According to scalar-relativistic LDA, an isolated neutral Hg–Hg atom pair (lowest state identified, atoms colliding head-on, vs. initial relative kinetic energy) (remark: not checked against measurements) has a minimum interatomic separation R_min in a collision at 1 eV of 2.317 Å, a minimum interatomic separation R_min in a collision at 3 eV of 2.120 Å, a minimum interatomic separation R_min in a collision at 10 eV of 1.865 Å, a minimum interatomic separation R_min in a collision at 30 eV of 1.614 Å, a minimum interatomic separation R_min in a collision at 100 eV of 1.323 Å and a minimum interatomic separation R_min in a collision at 300 eV of 1.061 Å.

According to scalar-relativistic MP2, the C–Cu pair (neutral atoms, isolated) (lowest state identified, atoms colliding head-on, vs. initial relative kinetic energy) (remark: not checked against measurements) has a minimum interatomic separation R_min in a collision at 1000 eV of 0.3475 Å and a minimum interatomic separation R_min in a collision at 3000 eV of 0.2144 Å.

At the scalar-relativistic LDA level, the Rb–Nb pair (neutral atoms, isolated) (lowest state identified, atoms colliding head-on, vs. initial relative kinetic energy) (remark: not checked against measurements) shows a minimum interatomic separation R_min in a collision at 1000 eV of 0.641 Å and a minimum interatomic separation R_min in a collision at 3000 eV of 0.4606 Å.

According to scalar-relativistic CCSD(T), the V–Cs pair (neutral atoms, isolated) (lowest state identified, atoms colliding head-on, vs. initial relative kinetic energy) (remark: not checked against measurements; less sure, as one determinant describes the pair poorly) has a minimum interatomic separation R_min in a collision at 1 eV of 2.314 Å, a minimum interatomic separation R_min in a collision at 3 eV of 2.040 Å, a minimum interatomic separation R_min in a collision at 10 eV of 1.738 Å and a minimum interatomic separation R_min in a collision at 30 eV of 1.455 Å.